{"compound": "BaAlSi5O2N7", "space_group": "No. 1", "method": "r²SCAN", "elastic shear modulus [GPa]": 93, "Young's modulus (Y) [GPa]": 236}
{"compound": "SrAg3Si", "space_group": "No. 129", "method": "r²SCAN", "elastic shear modulus [GPa]": 21, "Young's modulus (Y) [GPa]": 57}
{"compound": "LaNiSb", "space_group": "P63/mmc", "method": "DFT-LDA", "elastic shear modulus [GPa]": 35, "Young's modulus (Y) [GPa]": 95}
{"compound": "PdBe5", "space_group": "F-43m", "method": "r²SCAN", "elastic shear modulus [GPa]": 142, "Young's modulus (Y) [GPa]": 325}
{"compound": "In3Te", "space_group": "No. 166", "method": "r2SCAN+rVV10", "elastic shear modulus [GPa]": 19, "Young's modulus (Y) [GPa]": 49}
{"compound": "RbCuO2", "space_group": "Cmcm", "method": "r²SCAN", "elastic shear modulus [GPa]": 16, "Young's modulus (Y) [GPa]": 42}
{"compound": "spinel nickel orthogermanate", "method": "r2SCAN+U", "elastic shear modulus [GPa]": 91, "Young's modulus (Y) [GPa]": 239}
{"compound": "Li2PtIn8", "space_group": "P4/mmm", "method": "r²SCAN", "elastic shear modulus [GPa]": 17, "Young's modulus (Y) [GPa]": 47}
{"compound": "Ba3MoO6", "space_group": "No. 14", "method": "r²SCAN", "elastic shear modulus [GPa]": 31, "Young's modulus (Y) [GPa]": 84}
{"compound": "KLiBeF4", "space_group": "No. 173", "method": "r²SCAN", "elastic shear modulus [GPa]": 18, "Young's modulus (Y) [GPa]": 48}
{"compound": "BeAl2SiN4", "space_group": "No. 121", "method": "r²SCAN", "elastic shear modulus [GPa]": 149, "Young's modulus (Y) [GPa]": 365}
{"compound": "Ti6CN3", "space_group": "P21/m", "method": "r²SCAN", "elastic shear modulus [GPa]": 121, "Young's modulus (Y) [GPa]": 306}
{"compound": "YMn6Sn6 (Y166)", "space_group": "No. 191", "method": "r²SCAN", "elastic shear modulus [GPa]": 47, "Young's modulus (Y) [GPa]": 111}
{"compound": "AgCu2PS4", "space_group": "No. 31", "method": "r²SCAN", "elastic shear modulus [GPa]": 28, "Young's modulus (Y) [GPa]": 75}
{"compound": "BaSrNBr", "space_group": "No. 160", "method": "r²SCAN", "elastic shear modulus [GPa]": 23, "Young's modulus (Y) [GPa]": 60}
{"compound": "Cd4BeTe5", "space_group": "No. 82", "method": "r2SCAN+rVV10", "elastic shear modulus [GPa]": 17, "Young's modulus (Y) [GPa]": 46}
{"compound": "SrSeO3", "space_group": "P21/m", "method": "r²SCAN", "elastic shear modulus [GPa]": 30, "Young's modulus (Y) [GPa]": 76}
{"compound": "Sr2BeN2", "space_group": "No. 12", "method": "r²SCAN", "elastic shear modulus [GPa]": 29, "Young's modulus (Y) [GPa]": 74}
{"compound": "V5Cr", "space_group": "P-3m1", "method": "r²SCAN", "elastic shear modulus [GPa]": 49, "Young's modulus (Y) [GPa]": 129}
{"compound": "LiBH3", "space_group": "No. 12", "method": "r²SCAN", "elastic shear modulus [GPa]": 21, "Young's modulus (Y) [GPa]": 52}
{"compound": "pilsenite (Bi4Te3)", "method": "r2SCAN+D4", "elastic shear modulus [GPa]": 20, "Young's modulus (Y) [GPa]": 51}
{"compound": "orthorhombic copper germanium selenide", "method": "r²SCAN", "elastic shear modulus [GPa]": 29, "Young's modulus (Y) [GPa]": 76}
{"compound": "BaV10O17", "space_group": "C2/c", "method": "r2SCAN+U", "elastic shear modulus [GPa]": 90, "Young's modulus (Y) [GPa]": 230}
{"compound": "Ta3GaN", "space_group": "No. 63", "method": "r²SCAN", "elastic shear modulus [GPa]": 108, "Young's modulus (Y) [GPa]": 283}
{"compound": "In3CrO6", "space_group": "No. 206", "method": "r²SCAN", "elastic shear modulus [GPa]": 74, "Young's modulus (Y) [GPa]": 194}
{"compound": "MnPdO4", "space_group": "No. 10", "method": "r2SCAN+U", "elastic shear modulus [GPa]": 116, "Young's modulus (Y) [GPa]": 296}
{"compound": "FeTh2N3", "space_group": "Immm", "method": "r²SCAN", "elastic shear modulus [GPa]": 93, "Young's modulus (Y) [GPa]": 236}
{"compound": "Tb3CoNi", "space_group": "No. 12", "method": "r²SCAN", "elastic shear modulus [GPa]": 25, "Young's modulus (Y) [GPa]": 66}
{"compound": "Ca3SbP", "space_group": "No. 221", "method": "r2SCAN+rVV10", "elastic shear modulus [GPa]": 31, "Young's modulus (Y) [GPa]": 76}
{"compound": "CsSc5Se8", "space_group": "No. 12", "method": "r²SCAN", "elastic shear modulus [GPa]": 26, "Young's modulus (Y) [GPa]": 65}
{"compound": "Ti2Ta3B6", "space_group": "No. 65", "method": "GGA-PBEsol", "elastic shear modulus [GPa]": 231, "Young's modulus (Y) [GPa]": 543}
{"compound": "Mn3Fe", "space_group": "No. 71", "method": "r²SCAN", "elastic shear modulus [GPa]": 77, "Young's modulus (Y) [GPa]": 180}